With a mean-field microkinetic model on optB88-vdW//rev-vdW-DF2 (worse than guessing on published processes), we obtain for thermal ALD of WSi2 on Si-terminated tetragonal WSi2(112) from WOCl4, then SiH4, then H2 (doses: 10 Pa for 2 s then 100 Pa for 10 s then 100 Pa for 10 s, with 5 s purges) (remark: this model missed its lab check; some by-products' volatility is assumed; saturation is unsure, as dense layers rebuild the surface; no growth of WSi2, with solid SiO2 favoured; that may be false, as this functional puts deposition too far uphill) a net Si growth per cycle (400 °C) of 0.00 atoms/nm² and a net W growth per cycle (400 °C) of 0.00 atoms/nm².
Calculations on thermal atomic layer deposition of TiSi$_{2}$ from Ti(C$_{6}$H$_{6}$)$_{2}$ and then SiH$_{3}$CH$_{3}$ on the silicon-terminated C54-TiSi$_{2}$(111) surface (doses: 10 Pa for 2 s then 100 Pa for 10 s, with 5 s purges) with a mean-field microkinetic model on RPBE//rev-vdW-DF2 (worse than guessing on published processes) (remark: this model missed its lab check; the model has no sink for the precursor's carbon, so any that stays limits growth; saturation is unsure, as dense layers rebuild the surface; no growth of TiSi2, with solid C favoured; that may be false, as this functional puts deposition too far uphill; not yet steady) yield a net Si growth per cycle (100 °C) of 0.016 atoms/nm² and a net Ti growth per cycle (100 °C) of 0.00 atoms/nm².
With a mean-field microkinetic model on r2SCAN+rVV10//rev-vdW-DF2 (worse than guessing on published processes), we obtain for thermal atomic layer deposition of TaSi$_{2}$ from TaCl$_{5}$, followed by SiCl$_{4}$ and then H$_{2}$, on the Si-terminated TaSi$_{2}$(10$\bar{1}$2) surface (doses: 10 Pa for 2 s then 100 Pa for 10 s then 100 Pa for 10 s, with 5 s purges) (remark: this model missed its lab check; some by-products' volatility is assumed; no growth of TaSi2; that may be false, as this functional puts deposition too far uphill) a net Si growth per cycle (300 °C) of -0.12 atoms/nm² and a net Ta growth per cycle (300 °C) of -0.061 atoms/nm².